Computed values

tetragonal Sc2BC2 [I4/mmm] / DFT-LDA / density of states within about 0.2 eV of the Fermi level 0.360 states/eV per atom
orthorhombic intermetallic WRuCoAl [Pmmm] / HSEsol / lowest optical phonon at the zone centre (negative if imaginary) 141.7 cm⁻¹
monoclinic intermetallic Co3CuNi4 [Cm], (001) plane strained biaxially by +1.5% / DFT (r2SCAN) / net moment 1.07 μB/atom
orthorhombic intermetallic Ti2TaAl3 [Cmmm], -3.6% uniaxial deformation along [100] / PET-MAD-S 1.6 (machine-learned potential) / volume 16.1 Å³/atom